Calculated properties

Crystal, Symmetry, Case, Theory, Remark, Result
MnGeSe4, C2/m, spins alternating (010) planes, r2SCAN+rVV10, -, density of states within about 0.4 eV of the Fermi level 0.284 states/eV per atom; largest spin moment on one atom 3.251 μB; energy relative to the ferromagnetic start 3.10 meV per Mn atom
InAl4As4Sb, I-4m2, at 4 GPa, DFT-PBEsol, -, median energy of the optical transitions 4.059 eV
VRhCoIr, Pmmm, -0.8% biaxial strain in the (001) plane, DFT (r2SCAN), -, longest distance from Co to its first shell of neighbours 2.653 Å; strain normal to the (001) plane 0.656 %
LiYTi2O6, R3, +0.5% uniaxial strain along [11-20], DFT-PBEsol, doubtful, hole mass (harmonic mean over directions) 6.739 m_e